First-principles data

HSE06 (relaxed in HSE06) run on single H₂O (molecular or dissociated into 2 OH) in a-InGaO (In:Ga = 1:5), at a site beside a void where it rests at charge 0 as two hydroxyls, with O bonded to Ga at 1.94 Å, In at 2.18 Å, In at 2.62 Å, and O bonded to Ga at 2.06 Å, In at 2.15 Å (remark: a learned potential made the glass; not checked against measurements, and a related check on crystals missed; one site in one model; includes a lasting rearrangement of the glass) finished: energy change on splitting the molecule into two hydroxyl groups = -0.30 eV
HSE run on one extra H2O molecule (intact or dissociated into two OH groups) in amorphous In-Ga-Zn-O (In:Ga:Zn = 1:4:1), averaged over sites bordering voids (remark: a learned potential made the glass; not checked against measurements, and a related check on crystals missed) finished: energy change on splitting the molecule into two hydroxyl groups = -0.30 eV